DFT results

one NO molecule on free-standing graphene with a six-atom hole (one ring) by r2SCAN+rVV10 (remark: r2SCAN+rVV10 missed its lab check on the few such cases measured; one such state, which may not be the lowest) => energy relative to the free gas (dissociated and chemisorbed) -7.61 eV
one HF molecule on a free-standing h-BN sheet one atomic layer thick with a hole made by removing one N atom and its three nearest neighbours, its 6 edge atoms each bearing a single H by HSE06-D3(BJ) on r2SCAN+rVV10 geometries (remark: r2SCAN+rVV10 missed its lab check on the few such cases measured; partly strain, at r2SCAN+rVV10's lattice constant) => energy relative to the free gas (at the transition state for passing through) 0.219 eV, barrier to pass through the sheet from its physisorption well 0.52 eV
one Ne guest atom on free-standing monolayer 1H-MoS2 with a top-and-bottom pair of V_S (closest possible) by rev-vdW-DF2 on r2SCAN+rVV10 geometries (remark: r2SCAN+rVV10 missed its lab check on the few such cases measured; bonds of the sheet break open; partly strain, at r2SCAN+rVV10's lattice constant) => energy relative to the free gas (at the transition state for passing through) 6.68 eV